First-principles data

HfZr2VO8 [Amm2] by r2SCAN+rVV10 => calculated bandgap 0.00 eV
hunchunite (Au2Pb), -2% biaxial strain in the (001) plane by EAM (force field) => elastic strain energy 5.120 meV atom⁻¹, mean in-plane stress (negative in compression) -1.988 GPa
InGaAlP3 [P3m1], -1% biaxial strain in the (0001) plane by PET-OMat-S (machine-learned potential) => mean atomic volume 22.3 Å^3/atom
Hf3Zr2O10 [R-3m, no. 166] by DFT (PBEsol) => harmonic average of the effective mass of holes over crystal directions 0.706 m0